α-cristobalite SiO2(101) surface with 4.9 single silanol groups per nm², band of the Si-O stretch of OH bonded to Si (mixed with the motion of the slab's own bonds; 3 modes per cell) at the reacting site after the step Mo(CO)6 → Mo(CO)5* + CO, 1.6 nm² per periodic cell | rev-vdW-DF2 (remark: not checked against measurements; the product may have lower forms) | IIR per cell (E ⊥ surface): 150 km/mol
clean Mo(110), band of the Mo-C stretch of CH bonded to two C and Mo (mixed with the symmetric Mo-C stretch of CH bonded to two C and two Mo; one mode per cell) at the reacting site after the step C5H5* → C5H4* + H* (earlier: Cp is adsorbed alone), 1.1 nm² per periodic cell | DFT (PBEsol) (remark: not checked against measurements; the product may have lower forms) | IIR per cell (E ⊥ surface): 0.9 km/mol
Si0.5Ge0.5(100) bearing OH at the Si end and H at the Ge end of each dimer, zigzagging along the dimer row, band of the Si-O stretch of OH bonded to Si (mixed with the bend of OH bonded to Si; motion of the slab's own bonds; the higher in wavenumber of 2 such; 2 modes per cell) at the reacting site before the step O-H* + MoO2Cl2 → O-MoO2Cl* + HCl, 1.2 nm² per periodic cell | rev-vdW-DF2 (remark: not checked against measurements; one random arrangement of the alloy) | IIR per cell (E ⊥ surface): 8.3 km/mol
β-Si3N4(10-10) with 4.5 NH2 and 4.5 NH per nm², band of the antisymmetric N-H stretch of hydrogen-bonded NH2 bonded to Si (6 modes per cell) at the reacting site before the step N-H* + HfCl4 → N-HfCl3* + HCl, 1.3 nm² cell | DFT (PBEsol) (remark: not checked against measurements) | IIR per cell (E ⊥ surface): 3.2 km/mol
bare silicon (001) surface with a 2×1 reconstruction, band of the As-H stretch of AsH2 bonded to Si (the lower in wavenumber of 2 such; one mode per cell) at the reacting site after the step AsH3(g) → AsH2* + H* (at the two atoms of one dimer (bare Si and bare Sn)), 2.4 nm² per periodic cell | DFT (PBEsol) (remark: not checked against measurements; the product may have lower forms) | IIR per cell (E ⊥ surface): 0.5 km/mol
AlN(10-10), with one OH on each top Al and one H on each top N, band of the bend of OH bonded to Al (mixed with the Al-O stretch of OH bonded to Al; one mode per cell) at the reacting site after the step O-H* + SiMe3(NMe2) → O-SiMe3* + HNMe2, 0.9 nm² cell | rev-vdW-DF2 (remark: not checked against measurements; the product may have lower forms) | IIR per cell (E ⊥ surface): 18 km/mol
clean Ta(110), band of the bend of CH bonded to two C and Ta (mixed with the C-C stretch of CH bonded to two C and Ta; bend of CH bonded to two C and two Ta; the higher in wavenumber of 2 such; one mode per cell) at the reacting site after the step RuCp2 → Ru(C5H5)* + C5H5*, 1.2 nm² per periodic cell | DFT (PBEsol) (remark: not checked against measurements; the product may have lower forms) | IIR per cell (E ⊥ surface): 0.0 km/mol
hydroxylated α-Al2O3(0001) slab bearing 15.3 bridging OH per square nanometer of surface, band of the C-C stretch of CH bonded to two C and Hf (mixed with the bend of CH bonded to two C and Hf; C-C stretch of CH3 bonded to C; the highest in wavenumber of 4 such; one mode per cell) at the reacting site after the step O-H* + Hf(MeCp)2Me(OMe) → O-Hf(MeCp)2(OMe)* + CH4, 1.4 nm² per periodic cell | r2SCAN+rVV10 (remark: not checked against measurements; the product may have lower forms) | IIR per cell (E ⊥ surface): 0.1 km/mol
aminated monoclinic HfO2(001), with 3.8 bridging NH2 and 3.8 bridging OH per nm², band of the Mo-N stretch of NH bonded to two Hf and Mo (mixed with the skeletal bend at Hf bonded to N and five O; one mode per cell) at the reacting site after the step N-H* + MoO2Cl2 → N-MoO2Cl* + HCl, 1.1 nm² cell | DFT (PBEsol) (remark: not checked against measurements; the product may have lower forms) | IIR per cell (E ⊥ surface): 37 km/mol
hydroxylated m-ZrO2(001) with 7.5 bridging OH/nm², band of the bend of OH bonded to Mo and two Zr (the lower in wavenumber of 2 such; one mode per cell) at the reacting site after the step O-H* + MoO2Cl2 → O-MoO2Cl* + HCl, 1.1 nm² per periodic cell | DFT (PBEsol) (remark: not checked against measurements; the product may have lower forms; less sure, as it couples to atoms that were held) | IIR per cell (E ⊥ surface): 11 km/mol
amorphous InGaZnO4 with 6.9 OH per nm², band of the bend of OH bonded to Ga and In (the lower in wavenumber of 2 such; one mode per cell) at the reacting site before the step O-H* + Si(OEt)4 → O-Si(OEt)3* + EtOH, 1.2 nm² cell | rev-vdW-DF2 (remark: not checked against measurements; one small patch, and a learned potential made the glass; less sure, as it couples to atoms that were held) | IIR per cell (E ⊥ surface): 7.0 km/mol
otherwise clean Si0.25Ge0.75(001)-2×1, band of the bend of SiH bonded to three Ge (2 modes per cell) at the reacting site before the step H* + H* → H2(g) (at neighbouring atoms of two dimers in one row (Si-H and Si-H)), 2.5 nm² cell | DFT (PBEsol) (remark: not checked against measurements) | IIR per cell (E ⊥ surface): 0.1 km/mol
dimerized Ge(100)-(2×1) slab with one Ge–SH and one Ge–H bond per dimer (all Ge–SH on the same side of the row), band of the bend of GeH bonded to three Ge (8 modes per cell) at the reacting site before the step S-H* + HfCl4 → S-HfCl3* + HCl, 1.3 nm² per periodic cell | DFT (PBEsol) (remark: not checked against measurements; rough, from few k-points) | in-plane infrared intensity Ix + Iy per cell: 4300 km/mol
clean Ru(0001), band of the bend of CH bonded to two C, Pt and Ru (the highest in wavenumber of 8 such; one mode per cell) at the reacting site after the step Pt(MeCp)Me3 → C9H15Pt* + H* (Pt(MeCp)Me3 dissociates at a C-H bond of the ring's methyl), 1.0 nm² per periodic cell | r2SCAN+rVV10 (remark: not checked against measurements; the product may have lower forms) | IIR per cell (E ⊥ surface): 1.3 km/mol
W(110) bearing 0.5 ML O at threefold hollow sites in a (2×1) arrangement, band of the antisymmetric W-O stretch of O bonded to Si and three W (the higher in wavenumber of 2 such; one mode per cell) at the reacting site after the step SiMe3(NMe2) → SiMe3* + NMe2*, 1.1 nm² per periodic cell | rev-vdW-DF2 (remark: not checked against measurements; the product may have lower forms) | IIR per cell (E ⊥ surface): 0.4 km/mol